With r2SCAN+rVV10, we obtain for the reaction Si3H8(g) + H* → Si2H5* + SiH4(g) (exchange with a surface group; the molecule's Si atom gives one of its own H atoms to the leaving group, and takes the surface's) at a surface Si atom on H-passivated Si(110) (cell cross-section 1.25 nm² parallel to the surface) a zero-point correction to E<sub>a</sub> from the adsorbed state of -0.03 eV, a zero-point energy correction to the transition-state energy relative to the separated reactants of -0.01 eV, a change in zero-point energy on adsorption, before reaction of 0.03 eV and a change in zero-point energy from the separated reactants to the separated products of 0.00 eV.
Calculations on the reaction SiH2Cl2(g) → SiHCl2* + H* (dissociative adsorption) at two neighbouring top atoms (bare C and bare C) on otherwise hydrogen-covered 4H-SiC(000-1) (cell cross-section 0.98 nm² parallel to the surface) with r2SCAN+rVV10 yield a zero-point correction to E<sub>a</sub> from the adsorbed state of -0.10 eV, a zero-point energy correction to the transition-state energy relative to the separated reactants of -0.09 eV, a change in zero-point energy on adsorption, before reaction of 0.01 eV and a ZPE contribution to the overall reaction energy, from the separated reactants to the product of 0.13 eV.
With r2SCAN+rVV10, we obtain for the reaction O-H* + O-SiH2I* → (O)2SiH2* + HI (later ligand exchange; following O-H* + SiH2I2 → O-SiH2I* + HI; the grafted Si is bonded to one O of the surface) on amorphous SiO2 with 4.1 OH per nm² (1.45 nm² cell) (remark: one patch of a glass that a learned potential made) a zero-point correction to the activation barrier of 0.02 eV and a ΔE<sub>ZPE</sub> of the reaction, with the products at infinite separation of -0.13 eV.
With r2SCAN+rVV10, we obtain for the reaction O-H* + AlMe2Cl → O-AlMeCl* + CH4 (first ligand exchange) on hydroxylated α-Al2O3(0001), with 15.3 bridging OH per nm² (1.37 nm² cell) a zero-point correction to E<sub>a</sub> from the adsorbed state of -0.11 eV, a zero-point energy correction to the transition-state energy relative to the separated reactants of -0.04 eV, a change in zero-point energy on adsorption, before reaction of 0.07 eV and a change in zero-point energy from the separated reactants to the separated products of 0.02 eV.
With r2SCAN+rVV10, we obtain for the reaction CH3* + H* → CH4(g) (recombinative desorption) at neighbouring atoms of two dimers in one row (Si-CH3 and Ge-H) on otherwise clean Si(001)-(2×1) surface (cell cross-section 2.36 nm² parallel to the surface) a zero-point correction to the activation barrier of -0.11 eV and a ΔE<sub>ZPE</sub> of the reaction, with the products at infinite separation of 0.01 eV.
With r2SCAN+rVV10, we obtain for the etch step (*N)2(*NH)SiF + H2O(g) → (*N)2SiF(OH)···*NH2 (H2O adding across the Si-N back bond (to *NH)) on β-Si3N4(0001) with 6.0 OH and 6.0 NH per nm² (1.50 nm² cell) (remark: the surface is metastable, as it has a lower form) a ZPE(TS) − ZPE(adsorbed reactant) of -0.09 eV, a ZPE correction to the transition-state energy relative to the separated reactants of 0.00 eV, a change in zero-point energy upon adsorption, before reaction of 0.09 eV and a ZPE(product) − ZPE(separated reactants) of 0.16 eV.
Calculations on the reaction N-GaMe2* + H → N-GaMe* + CH4 (ligand's removal by a hydrogen atom; following N-H* + GaMe3 → N-GaMe2* + CH4; the grafted Ga is bonded to one N and one NH2 of the surface) on GaN(10-10), outermost Ga atoms each bonded to one NH<sub>2</sub>, outermost N atoms each bonded to one H (cell cross-section 0.99 nm² parallel to the surface) with r2SCAN+rVV10 (remark: the saddle covers only part of the step; the saddle may be that of another motion) yield a zero-point correction to E<sub>a</sub> from the adsorbed state of -0.02 eV and a zero-point energy correction to the transition-state energy relative to the separated reactants of 0.13 eV.
With r2SCAN+rVV10, we obtain for the ligand transfer F* + AlCl(CH3)2 → CH3* + AlFCl(CH3), which hands CH3 to a top Al atom (originally bonded to 5 F) on amorphous AlF3 (1.39 nm² cell) (remark: one site of one small amorphous model) a zero-point vibrational energy correction to the barrier from the adsorbed state of -0.03 eV, a zero-point energy correction to the transition-state energy, relative to the separated reactants of 0.04 eV, a ZPVE correction to the adsorption energy before reaction of 0.06 eV and a ΔE<sub>ZPE</sub> for the reaction, from isolated reactants to isolated products of 0.01 eV.
Calculations on the reaction O-H* + Ru(EtCp)2 → O-Ru(EtCp)* + EtCpH (first ligand exchange) on hydroxylated monoclinic HfO<sub>2</sub>(-111) with 2.3×10¹⁴ cm⁻² terminal and 2.3×10¹⁴ cm⁻² bridging OH groups (cell cross-section 1.31 nm² parallel to the surface) with r2SCAN+rVV10 (remark: the reference surface relaxed to a lower form) yield a zero-point correction to E<sub>a</sub> from the adsorbed state of -0.05 eV, a zero-point energy correction to the transition-state energy relative to the separated reactants of -0.05 eV, a change in zero-point energy on adsorption, before reaction of 0.01 eV and a change in zero-point energy from the separated reactants to the separated products of -0.05 eV.
Calculations on the reaction O-H* + O-GaMe2* → (O)2GaMe* + CH4 (later ligand exchange; following O-H* + GaMe3 → O-GaMe2* + CH4; the grafted Ga is bonded to one O and one OH of the surface) on β-Ga<sub>2</sub>O<sub>3</sub>(010), hydroxylated, terminal OH 5.8 nm⁻², bridging OH 5.8 nm⁻² (cell cross-section 1.37 nm² parallel to the surface) with r2SCAN+rVV10 yield a zero-point correction to the activation barrier of -0.14 eV and a ΔE<sub>ZPE</sub> of the reaction, with the products at infinite separation of -0.09 eV.
With r2SCAN+rVV10, we obtain for the etch step *WF4 + *F → WF5(g) (the W is an adatom, and takes F from the terrace) on W(110) with a terrace F coverage of 0.9 nm⁻² (simulation cell with a 1.13 nm² cross-section parallel to the surface) a zero-point correction to the activation barrier of 0.01 eV.
With r2SCAN+rVV10, we obtain for the reaction Al(CH3)3(g) → Al(CH3)2* + CH3* (dissociative adsorption; Al(CH3)2 goes to the P atom and CH3 to the In atom) at the two atoms of one dimer (bare In and bare P) on clean InP(001)-(2×4) with surface heterodimers (cell cross-section 2.77 nm² parallel to the surface) a zero-point correction to E<sub>a</sub> from the adsorbed state of -0.01 eV, a zero-point energy correction to the transition-state energy relative to the separated reactants of 0.05 eV, a change in zero-point energy on adsorption, before reaction of 0.06 eV and a ZPE contribution to the overall reaction energy, from the separated reactants to the product of 0.05 eV.
Calculations on the reaction SiMe3(NMe2) → SiMe3* + NMe2* (dissociative adsorption) on adsorbate-free monoclinic WO<sub>3</sub>(001) (cell cross-section 1.08 nm² parallel to the surface) with r2SCAN+rVV10 yield a zero-point correction to E<sub>a</sub> from the adsorbed state of -0.03 eV, a zero-point energy correction to the transition-state energy relative to the separated reactants of -0.03 eV and a change in zero-point energy on adsorption, before reaction of 0.00 eV.
With r2SCAN+rVV10, we obtain for the etch step NF3(g) → F (on 3 Ag) + NF2 (near the surface, with no covalent bond to it) (NF3 breaking its N-F bond) on bare Ag(111) (1.15 nm² cell) (remark: a structure isn't fully relaxed) a zero-point vibrational energy correction to the barrier from the adsorbed state of -0.05 eV and a zero-point energy correction to the transition-state energy, relative to the separated reactants of -0.05 eV.
Calculations on the ligand transfer F* + BCl3 → Cl* + BFCl2, which hands Cl to the added Hf atom (originally bonded to 6 F) on HfF<sub>4</sub>(100) + 1 HfF<sub>4</sub> unit (simulation cell with a 1.52 nm² cross-section parallel to the surface) with r2SCAN+rVV10 yield a zero-point vibrational energy correction to the barrier from the adsorbed state of -0.05 eV, a zero-point energy correction to the transition-state energy, relative to the separated reactants of 0.01 eV, a ZPVE correction to the adsorption energy before reaction of 0.07 eV and a ΔE<sub>ZPE</sub> for the reaction, from isolated reactants to isolated products of 0.02 eV.
Calculations on the etch step *ReO2 + *O → ReO3(g) (the Re is an adatom, and takes O from the terrace) on Re(0001) with 1.0 O per nm² on its terrace (1.05 nm² cell) with r2SCAN+rVV10 yield a zero-point correction to the activation barrier of -0.03 eV.